DFT results

* NiSi2 (Fm-3m), Fe on Si's site: DFT-r2SCAN (remark: not checked against measurements) solution energy (against bulk Fe and bulk Si) -0.10 eV
* Ni3Si (Pm-3m, no. 221), vanadium dopant on a Ni site: RPBE on r2SCAN geometries (remark: not checked against measurements) solution energy (against bulk V and bulk Ni) 0.51 eV
* TaB2 (P6/mmm, no. 191), Ni interstitial (Ni_i): DFT-r2SCAN (remark: not checked against measurements; the ideal crystal is unstable in this method; it pushes an atom of B off its site) solution energy (against bulk Ni) 4.15 eV
* MoP (P-6m2, no. 187), F interstitial (F_i), most stable position, F coordination: 3 Mo + 6 P, F precursor: HF, by-product: H2: PBEsol on rescaled r2SCAN geometries (remark: not checked against measurements) solution energy (without zero-point energy) 3.93 eV, solution energy (with zero-point energy from r2SCAN) 3.90 eV